DFT results

RPBE run on La22YThOTe46 (P1), (001) surface finished: adsorption energy of atomic nitrogen at the GGA-RPBE level = 0.89 eV
HSE06+D3 run on NaCu2AsS4 (I-42m) finished: magnetic moment = 0.00 Bohr magnetons per atom
r2SCAN+rVV10 run on SnAg₂Cl₆(01-12) slab (#148) finished: E_surf = 0.26 J/m2
DFT-r2SCAN run on Co₆Mn₅Si (#71) finished: magnetic moment = 1.75 Bohr magnetons per atom
r2SCAN+U run on HfAl₂NiO₆ (#146) finished: atomic volume = 9.8 Å3/atom
DFT-r2SCAN run on CoMn₃Si₄(3-1-21) slab (#146) finished: E_surf = 1.81 J/m2
DFT-r2SCAN run on Na₂SO₃ (#147) finished: shear modulus = 23 GPa, Young's modulus = 60 GPa
DFT-r2SCAN run on Th4MnFe3Si4 (P-42m), (001) surface finished: E_surf = 0.60 J/m2
DFT-r2SCAN run on ordered Zr₃Ge₀.₅Si₀.₅ (#81) finished: density ρ = 6.44 g/cm³, energy relative to competing phases = 15 meV atom⁻¹, E_coh per atom = 5.93 eV atom⁻¹, electronic DOS g(EF) = 1.01 per eV per atom
DFT-r2SCAN run on Hf₃ScCaN₅ (#12) finished: formation energy from the elements = -1.94 eV atom⁻¹
r2SCAN+rVV10 run on ordered CdTe₀.₈S₀.₂ (#160) finished: density ρ = 5.62 g/cm³, energy relative to competing phases = 32 meV atom⁻¹, E_coh per atom = 2.50 eV atom⁻¹
DFT-HSE06 run on InTlP₂ (#115) finished: calculated smallest direct band-gap energy Eg,dir = 0.43 eV
DFT-r2SCAN run on TaHfC₂ (#194) finished: formation energy from the elements = -0.85 eV atom⁻¹
DFT-r2SCAN run on Ag7Au8As (I4/mmm) finished: formation energy from the elements = -0.02 eV atom⁻¹
DFT-r2SCAN run on Hg2Ta2O7 (Fd-3m), (331) surface finished: E_surf = 1.19 J/m2
RPBE run on Al₂OsRu₂Ti(11-20) slab (#164) (remark: on (11−20), next to Os, Ru and Ti) finished: E_ads(dissociated N₂, adjacent fragments, RPBE) = -1.94 eV
DFT-r2SCAN run on KSbS2 (P1) finished: atomic volume = 30.4 Å3/atom
r2SCAN+U run on Ruddlesden-Popper Fe₂Sr₃O₆, oxygen interstitial (remark: may include the filling of a band) finished: binding energy Eb of one inserted O atom = 0.27 eV
DFT-r2SCAN run on KC₂PO₄N₄H₆ (#43) finished: hole polaron level above the VBM = 1.70 eV, hole self-trapping energy = 0.73 eV
r2SCAN+rVV10 run on SrCaBe3O5 (P3) finished: formation energy from the elements = -3.00 eV atom⁻¹
DFT-r2SCAN run on VRh3 (Pm-3m) finished: shear modulus = 170 GPa, Young's modulus = 425 GPa
DFT-r2SCAN run on Ru₂SmSi₂(113) slab (#62) finished: work function Φ = 4.15 eV
DFT-r2SCAN run on InAuHf (#189) finished: magnetic moment = 0.00 Bohr magnetons per atom
DFT-r2SCAN run on MnFe3SiTe2Cl2 (P3m1) (remark: the magnetic order is undecided) finished: magnetisation μ0M = 0.10 T, energy by which FM order is favored over the best competing order = 0.0 meV per magnetic atom
DFT-r2SCAN run on ordered Cu₃Sb₀.₅As₀.₅ (#199) finished: shear modulus = 29 GPa, Young's modulus = 80 GPa
DFT-HSE06 run on Ta₂LaO₅N (#62) finished: calculated smallest direct band-gap energy Eg,dir = 3.37 eV, density ρ = 8.42 g/cm³, energy relative to competing phases = 46 meV atom⁻¹
DFT-r2SCAN run on Ti₆TlO₄N₄ (#59) finished: bulk modulus B = 120 GPa
r2SCAN, against HSE06's band edges run on HfHgCuNaO₄ (#13), nickel substitutional on copper finished: donor ionization energy = 2.25 eV, acceptor level position above Ev = 2.30 eV, min(ET − EV, EC − ET) for the deepest defect level = 0.87 eV, peak emission energy Eem of the defect = 1.89 eV, classical barrier for nonradiative carrier capture = 2.45 eV
DFT-r2SCAN run on Au₅Ag₂CuPt₄ (#38) finished: atomic volume = 16.2 Å3/atom
HSE06+D3 run on ordered Sb₂Se₀.₇₅S₂.₂₅ (#2) finished: formation energy from the elements = -0.29 eV atom⁻¹
DFT-HSE06 run on FeAlN2 (I-42d) finished: calculated smallest direct band-gap energy Eg,dir = 3.46 eV
DFT-r2SCAN run on Zr2Sb2N (P-3m1) finished: formation energy from the elements = -0.97 eV atom⁻¹